First-principles data

crystal & case & method & remark & ⁷¹Ga quadrupole coupling constant (C_Q) [MHz] & asymmetry parameter of the nuclear quadrupole interaction \\
\hline
amorphous InGaZnO4 of low density (5.53 g/cm³) & Ga atom (with a share of the trapped electrons; neighbours O at 1.85, 1.86 and 1.88 Å; nearest metal In at 2.69 Å; 1.16 Å from the defect) at an O vacancy (charge 0; the missing O was bonded to 2 In and 1 Ga; nearest metals Ga at 1.2 Å, In at 1.8 Å, In at 2.6 Å, Ga at 3.3 Å and Zn at 3.6 Å) & LAK on r2SCAN geometries & such values missed their lab check; a learned potential made the glass & 10.4 & 0.74 \\